DFT results

| Formula | Space group | System | Method | Remark | Result |
|---|---|---|---|---|---|
| Ga2BN3 | Imm2 | at 2.5 GPa | GAM | - | theoretical direct gap Eg,dir 2.729 eV |
| Zr-Ti-Co-Cu compound Zr2TiCo3Cu6 | Cmmm, No. 65 | - | SevenNet-l3i5 (machine-learned potential) | - | highest zone-center phonon frequency of the computed cell 256.5 1/cm; ΔE relative to the Fmmm configuration 0.500 meV/atom |
| Cu-Ni-Al compound CuNiAl12 | R-3, No. 148 | [11-20] axis strained uniaxially by -1.5% | EAM (force field) | - | volume per atom 15.9 Å³/atom |
| ZrAl6 | C2/m | - | PET-OMAD-S (machine-learned potential) | - | formation energy from the elements -0.12 eV per atom |
| Sn3Pb3STe5 | Cm, No. 8 | -2.4% (001) biaxial strain | PET-MAD-S 1.6 (machine-learned potential) | - | volume per atom 32.2 Å³/atom |
| ordered Mg0.75Zn0.25S0.25Te0.25Se0.5 | Amm2, No. 38 | lattice parameters set to Cd3ZnSTeSe2 values | vdW-DF2 | - | theoretical band gap Eg 0.42 eV |
| In-Bi compound In2Bi | Fm-3m, No. 225 | - | SCAN | - | density of states N(E) averaged over approximately EF ± 0.2 eV 0.715 states/eV per atom |
| SnC | Imm2 | - | SOGGA | doubtful: it includes the strain energy of another functional's geometry | formation energy from the elements 1.39 eV per atom |
| Y3MoO6 | R-3 | +3% biaxial strain in the (10-10) plane, other dimensions held | r2SCAN meta-GGA | doubtful: a missing or small moment may come from starting with too little spin, or none | strain energy 16.48 meV/atom; mean in-plane stress σ∥ (positive = tensile) 6.811 GPa |
| CS2 | P42/mnm, No. 136 | under an applied pressure of 4.5 GPa | HSE06+D3 | - | lowest optical-branch frequency at the BZ center (negative for an imaginary mode) 82.72 1/cm |
| Y3CoScS7 | P63 | - | SevenNet-0 (machine-learned potential) | - | formation energy from the elements -1.64 eV per atom |
| Zr6AuSn | Pm-3 | - | DFT (PBEsol) | - | volume per atom 20.8 Å³/atom |
| Na3K3Zn2NiO6 | P31m, No. 157 | - | HSE06 hybrid DFT | - | theoretical band gap Eg 0.00 eV |
| zirconium platinum sulfide (Zr2PtS6) | P-31m, No. 162 | -1% (0001) biaxial strain | DFT-LDA | - | strain energy 1.749 meV/atom; mean in-plane stress σ∥ (positive = tensile) -1.309 GPa |
| C3HFTe3 | P21/c, No. 14 | under an applied pressure of 4 GPa | rVV10 | - | volume per atom 17.3 Å³/atom |
| Ru-Sn compound RuSn2 | P4/mmm, No. 123 | - | DFT (PBEsol) | - | Debye temperature (elastic) 284.8 K |
| sodium indium tin telluride (NaInSnTe4) | I-4, No. 82 | - | GW (G0W0 from r2SCAN) | - | theoretical direct gap Eg,dir 2.530 eV |
| manganese cobalt germanide (MnCoGe) | P63/mmc, No. 194 | [11-20] axis strained uniaxially by -1.5% | HSE06 hybrid DFT | doubtful | strain energy 1.723 meV/atom; uniaxial normal stress (compression negative) -2.964 GPa |
| zirconium hafnium platinum selenide (Zr2Hf2PtSe10) | P3m1, No. 156 | [11-20] axis strained uniaxially by -0.75% | HSE06 hybrid DFT | - | theoretical direct gap Eg,dir 1.499 eV |
| Hf5TaAg2 | P-4m2 | -1.2% uniaxial strain along [001] | DFT (PBEsol) | - | volume per atom 19.3 Å³/atom |
| Au2B2S2TeSe | C2 | - | SCAN+rVV10 | - | theoretical band gap Eg 0.30 eV |
| hafnium titanium carbide (HfTiC) | P4/nmm, No. 129 | - | SCAN+rVV10 | - | density of states N(E) averaged over approximately EF ± 0.2 eV 0.524 states/eV per atom |
| In3Al2N4As | Imm2, No. 44 | +1.6% (001) biaxial strain | DFT (PBEsol) | - | volume per atom 15.5 Å³/atom |
| C14N2H6SeS | P1, No. 1 | under an applied pressure of 6 GPa | r2SCAN+D3(BJ) | - | lowest optical-branch frequency at the BZ center (negative for an imaginary mode) 65.98 1/cm |